DFT results

[ωB97M-V//ωB97X-D3(BJ)] dissociative electron capture by gaseous SiH2Cl2 to give SiH2Cl + Cl⁻ (remark: not checked against measurements): thermochemical threshold energy at 0 K = 1.19 eV
[r²SCAN with HSE06 band edges] ζ-niobium pentoxide, molybdenum dopant on a niobium site (MoNb), in the growth that favours it most, with chemical potentials relative to the elements of -1.45 eV for Mo and -4 eV for Nb (remark: not checked against measurements): formation energy with Fermi level at valence band top (charge +1) = -2.51 eV, formation energy with Fermi level at valence band top (charge 0) = 0.63 eV, formation energy with Fermi level at valence band top (charge -1) = 4.19 eV, formation energy with Fermi level at valence band top (charge -2) = 7.79 eV, formation energy with Fermi level in mid gap = -0.48 eV
[ωB97M-V//ωB97X-D3(BJ)] gaseous GaCl2(AsH3), name: (arsine)dichlorogallium: change in the cation's energy on relaxing from the neutral's geometry = -1.31 eV, change in the anion's energy on relaxing from the neutral's geometry = -1.10 eV
[HSE06-D3(BJ)//r²SCAN+rVV10] H-terminated Si(110) (one H per surface Si atom), etch step (*Si)(*SiH)2SiH + HF(g) → (*Si)(*SiH)SiHF + *SiH2 (HF breaking the Si-Si chain bond), 1.25 nm² cell (remark: its k-points omit Γ, so the gap may be too wide): computed gap of the thin slab with its surface states (before the step) = 2.51 eV, highest occupied level of the slab (before the step, relative to vacuum) = -5.54 eV, lowest unoccupied level of the slab (before the step, relative to vacuum) = -3.03 eV, computed gap of the thin slab with its surface states (at the transition state) = 2.45 eV, computed gap of the thin slab with its surface states (with the products adsorbed) = 2.49 eV
[r²SCAN+rVV10] borophosphosilicate glass with three B and two P to 14 Si (modelled as Si28B6P4O75), one Ne atom, at one cell's bottleneck, in a ring of 5 Si, 1 B, 1 P and 7 O atoms, centred 2.04 Å from the nearest atom of the undisturbed glass, closest contact Ne to O 2.45 Å, at the transition state (remark: the glass is a bond-switching model; the top is approximate, as no saddle converged): Bader charge of Ne = -0.02 e, largest displacement of an atom of the glass = 0.57 Å, strain energy of the glass = 0.16 eV
[ωB97X-D3(BJ)] gaseous ZnF, name: zinc monofluoride: Zn-F distance = 1.792 Å
[RPBE//rev-vdW-DF2] bond scission of adsorbed CH2C that gives CHC* and H* on molybdenum (110) (remark: the saddle is mainly another motion than the bond's breaking): activation barrier from the adsorbed reactant = 0.14 eV
[HSE06 ΔSCF on r²SCAN+rVV10 geometries] ZnO(0001) (wurtzite, hydroxylated, 5.6 bridging OH/nm²), surface Zn atom (bonded to 4 O, and to O of the adsorbate; 1.1 Å below the adsorbate-free surface's top heavy atom) beside reacted acetic acid (split into C2H3O2 (on Zn) and H (on O)), coverage 0.92 per nm² (remark: the slab has an unscreened polarization field; the slab's own field lowers the top's lines by roughly 0.2 eV against the substrate's; its calibration, in a metal, may not carry over; other products may be lower): core-level Zn 2p3/2 binding energy (from the vacuum level of the adsorbate-free surface, calibrated to one measured line) = 1024.35 eV
[harmonic transition-state theory on RPBE//rev-vdW-DF2] CHCCCHCHC* → CHCHCCCH* + C* on Ni/Si-terminated NiSi(111) (remark: the surface itself rearranges): log10 of the backward rate constant in s⁻¹ (300 °C, per site at unit coverages) = 1.6
[DD-PBE0 on HSE06 geometries] α-Al2O3 [R-3c], interstitial Cu, charge +3, spin 1, about S6 symmetry, nucleus: Al with 6 O at 1.81 to 2.12 Å, 3.73 Å from the atom with the most spin, mean of 6 alike: quadrupole coupling eQVzz/h of ²⁷Al = 4.13 MHz, net spin on the atom (in its Voronoi cell) = 0.002 electrons
[r²SCAN] MoSi2 [I4/mmm], C11b structure, in hydrostatic tension: volume change (at 0.8% mean linear strain) = 2.4 %, volume change (at 2% mean linear strain) = 6.1 %, volume change (at 4% mean linear strain) = 12.5 %, volume change (at 6% mean linear strain) = 19.1 %, volume change (at 8% mean linear strain) = 26.0 %, volume change (at 10% mean linear strain) = 33.1 %
[harmonic transition-state theory on rev-vdW-DF2] Ir(C2H4)Cl2* fragmentation step giving IrCl2* + C2H4* on an Ir(111) slab (remark: this method missed its lab check on barriers; a bond is so stretched that an adsorbate may be little more than its pieces): log10 of the backward rate constant in s⁻¹ (300 °C, per site at unit coverages) = 6.5
[BEEF-vdW on rev-vdW-DF2 geometries] clean Ru(0001), ordered monolayer of the sulfonic acid C4H10O3S (R-SO3H → RSO3* + ½ H2, R = butyl), 3.17 molecules per nm², 1 per cell (remark: this kind of calculation missed its lab check; such changes were mostly too negative): change in work function on coating = -2.21 eV
[transition-state theory on r²SCAN-D4//PBE0-D3(BJ) with Lindemann falloff] gas-phase reaction Al(CH3CH(CH2)CH3)2F → AlH(CH3CH(CH2)CH3)F + CH3C(CH2)CH3 (remark: the same calculation in ωB97M-V missed its lab check on main-group rates; the saddle lies below the separated products): log10 of the rate constant in s⁻¹ (300 °C, in 100 Pa of N2) = 3.8
[r²SCAN] B on the Si site at the Si-terminated CoSi2(111)/Si-terminated 3C-SiC(111) coincidence interface, substituting for Si 1.0 Å from the interface plane, one solute atom per 1.10 nm², matched at 9:13 surface cells, rotated by 13.9°, SiC strained by 1.5% and 1.5% (remark: not checked against measurements; an idealized interface, with no sites tried inside the SiC): segregation energy from a substitutional site in bulk CoSi2 (negative if bound) = -0.84 eV
[r²SCAN] sinoite (disilicon dinitride oxide), boron–vacancy defect pair (BSi–VO), charge +1 (remark: the vacancy's electrons may be shared out unevenly): Bader charge of N (one atom 1.8 Å from the defect's centre) = -2.27 e, Bader charge of N (mean over 2 atoms 1.9 Å from the defect's centre) = -2.26 e, Bader charge of Si (one atom 2.9 Å from the defect's centre) = 3.13 e, Bader charge of Si (mean over 2 atoms 3.0 Å from the defect's centre) = 3.12 e, Bader charge of Si (one atom 3.1 Å from the defect's centre) = 3.12 e, Bader charge of Si (one atom 3.2 Å from the defect's centre, the lower in value of 2 sorts there) = 2.95 e